{"formula": "CdSnO2", "sg": "P4mm", "case": "at 3 GPa", "xc": "PBEsol+D3", "remark": "doubtful: the gap is so narrow that the bands may be crossed or inverted", "theoretical energy band gap [eV]": 0.1}
{"formula": "YLuO3", "sg": "#164", "case": "+0.5% biaxial strain in the (0001) plane", "xc": "HSE06@PBE", "theoretical energy band gap [eV]": 6.1}